Compound & Space group & System & Theory & Remark & Electron effective mass m* [m_e] \\
\hline
tetragonal trilead tetraoxide & - & (100)-plane biaxial strain: -2% & PBEsol & - & 0.36 \\
CH6N4O4 & P21/c & at 8 GPa & r2SCAN+D3(BJ) & - & 3.05 \\
Pb$_{4}$HgS$_{5}$ (lead mercury sulfide) & I4 & - & rMGGAC & - & 0.25 \\
GaBr2I & C2/m & on the lattice of ScBr2I & r2SCAN+D3(BJ) & doubtful & 0.41 \\
ordered Cd$_{0.375}$Zn$_{0.625}$Te & R3m & - & PBEsol & - & 0.07 \\
C22H12O4 & P-1 & - & SG4 & - & 2.99 \\
InO (indium(II) oxide) & P4$_{1}$2$_{1}$2 & - & HLE17 & - & 0.68 \\
NaCdI3 & R-3 & -1% biaxial strain in the (0001) plane & GLLB-SC & - & 0.35 \\
C2F6Zn & P21/c & at 2 GPa & r2SCAN+rVV10 & doubtful & 2.08 \\
Ba$_{2}$SnI$_{6}$ (barium tin iodide) & R-3m & at the lattice parameters of Sr$_{2}$SnI$_{6}$ & LDA & - & 0.39 \\
SiH$_{4}$ (silicon tetrahydride) & C2/c & - & rev-vdW-DF2 & - & 0.65 \\
ordered KZr$_{0.5}$Ti$_{0.5}$O$_{3}$ & Cm & +1.6% uniaxial deformation along [100] & r²SCAN & - & 1.66 \\